DFT results

BaSnP2O8 (space group #164) by HSE06@PBE → calculated band gap 5.3 eV; vs lab value: BaSnP2O8 (C2/m): optical gap = 3.65 eV (UV absorption edge, UV-Vis absorption)
TaNbO5 (space group #63) by HSE06 → calculated band gap 2.7 eV
In2Ga3YN6 (space group #156) by PBE → calculated band gap 0.6 eV
InPO4 (space group #62), ε_[010] = +1.2%, uniaxial by PBE0@PBE → calculated band gap 5.6 eV; vs lab value: unstrained InPO4 (Cmcm): band gap = 3.8 eV
BiSb3Se2Te4, two-dimensional structure, uniaxially strained in-plane by +1.6%, normal to a shortest lattice vector, remaining dimensions unchanged by r2SCAN+rVV10 → calculated band gap 0.8 eV
WS2, sheet, +0.5% biaxial strain in its plane by HSE06 → calculated band gap 2.3 eV
MnFeAs (space group #129), biaxially strained by +0.5% in the (001) plane by PBE → calculated band gap 0.0 eV
Sr2Mn2O5 (space group #55) by SCAN (remark: not the ground state; doubtful: the k-points may have missed a band edge, or a crossing of bands) → calculated band gap 0.3 eV
K2AgF4 (space group #139), biaxially strained by +1.5% in the (110) plane by PBEsol → calculated band gap 0.0 eV
TaCr2 (space group P63/mmc) by PBE → calculated band gap 0.0 eV
KLaTi2O6 (space group #123) by HSEsol → calculated band gap 3.2 eV
Nb2SSe3 (space group #187) by HSEsol → calculated band gap 0.0 eV
ZrNiGe2 (space group Pmc21) by PBEsol → calculated band gap 0.0 eV
Cd2Zn3S4Se (space group #160) by HSE06 → calculated band gap 2.4 eV
CdMg2ZnTe4 (space group P-42m), -1% uniaxial strain along [100] by HSE06@PBE → calculated band gap 2.4 eV
La2AgGa (space group #123), at a pressure of 6 GPa by PBE → calculated band gap 0.0 eV
GaAlSb2 (space group #12), biaxially strained by -2% in the (001) plane by SCAN → calculated band gap 0.0 eV
LaScTa2O8 (space group #3) by r2SCAN → calculated band gap 4.4 eV
ScIn2GaN4 (space group #156), (0001) biaxial strain, ε∥ = +2.4%, ε⊥ = 0 by HSE06 → calculated band gap 1.6 eV
Sr2FeI6 (space group Fm-3m) by PBE → calculated band gap 0.3 eV
HfSeTe, two-dimensional structure, +4.8% equibiaxial in-plane strain by PBE → calculated band gap 0.4 eV
HfTi3O8 (space group #8), biaxially strained by +1% in the (100) plane by r2SCAN → calculated band gap 2.3 eV
YPb2TaO6 (space group #123), at a pressure of 12 GPa by LDA → calculated band gap 1.2 eV
HgGa2S4 (space group #40), biaxially strained by -1.2% in the (001) plane by HSE06@PBE → calculated band gap 1.6 eV; vs lab value: unstrained HgGa2S4 (I-4): band gap = 2.84 eV (300 K, same data interpreted as direct gap, unpolarized, optical measurements)